Simulation summary

Compound	Symmetry	Case	Functional	Remark	Result
trigonal B$_6$P$_2$AsSb$_3$	P3m1	-	HSE06 hybrid DFT	-	volume 15 Å³ per atom
InGa2AlO6	R-3	at 2.5 GPa	r2SCAN meta-GGA	-	volume 10 Å³ per atom
tetragonal MgNiO$_2$	I4$_1$/amd	+2% biaxial strain in the (001) plane, other dimensions held	rigid-ion Morse (force field)	not the ground state; without LO-TO splitting	top optical phonon 641 cm⁻¹
tetragonal YMnFeSi$_2$	I$\bar{4}$m2	-	PBEsol+SOC	-	net moment 0.5 μB per atom
cubic Y$_3$InO	Pm$\bar{3}$m	-	r2SCAN meta-GGA	-	bulk modulus 87 GPa
tetragonal HfZrAg$_2$Cu$_2$Al$_2$	P$\bar{4}$m2	-	DFT (PBEsol)	-	density of states within about 0.2 eV of the Fermi level 0.345 states/eV per atom
cubic CaHfIrAl	F$\bar{4}$3m	-	PET-OMat-S (machine-learned potential)	-	volume 18 Å³ per atom
Al6P2As3Sb	Pmm2	-	DFT (PBEsol)	-	longitudinal speed of sound in a polycrystal 6.029 km/s; transverse speed of sound in a polycrystal 3.379 km/s; elastic Debye temperature 394.1 K